BaGaON in #64 / DFT-r2SCAN / calculated density: 5.94 g/cm3 / crystal binding energy relative to isolated atoms: 4.64 eV atom⁻¹
CsK$_3$O in #164 / DFT-r2SCAN / calculated density: 1.83 g/cm3 / energy above the convex hull of competing phases: 53 meV atom⁻¹ / crystal binding energy relative to isolated atoms: 1.87 eV atom⁻¹ / DOS at the Fermi level: 0.57 per eV per atom
Fe$_2$CoNi in #47 / DFT-r2SCAN / calculated density: 8.32 g/cm3 / energy above the convex hull of competing phases: 75 meV atom⁻¹ / crystal binding energy relative to isolated atoms: 4.77 eV atom⁻¹ / DOS at the Fermi level: 0.88 per eV per atom
CsKI$_2$ in #123 / DFT-r2SCAN / calculated density: 3.34 g/cm3 / energy above the convex hull of competing phases: 35 meV atom⁻¹ / crystal binding energy relative to isolated atoms: 2.72 eV atom⁻¹
Sr$_3$LaGe$_4$O$_{12}$ in #229 / DFT-r2SCAN / calculated density: 6.37 g/cm3 / energy above the convex hull of competing phases: 102 meV atom⁻¹ / crystal binding energy relative to isolated atoms: 5.41 eV atom⁻¹ / DOS at the Fermi level: 0.04 per eV per atom
arsenic monoselenide (AsSe) in #14 / r2SCAN+rVV10 / calculated density: 4.68 g/cm3 / energy above the convex hull of competing phases: 27 meV atom⁻¹ / crystal binding energy relative to isolated atoms: 2.97 eV atom⁻¹ [observed: AsSe (monoclinic, P21/c): density 4.811 g/cm³]
TlGa$_2$I$_3$ in #11 / r2SCAN+rVV10 / calculated density: 5.86 g/cm3 / energy above the convex hull of competing phases: 100 meV atom⁻¹ / crystal binding energy relative to isolated atoms: 2.55 eV atom⁻¹
Sc$_2$Zr in #63 / DFT-r2SCAN / calculated density: 4.14 g/cm3 / energy above the convex hull of competing phases: 24 meV atom⁻¹ / crystal binding energy relative to isolated atoms: 4.56 eV atom⁻¹ / DOS at the Fermi level: 1.23 per eV per atom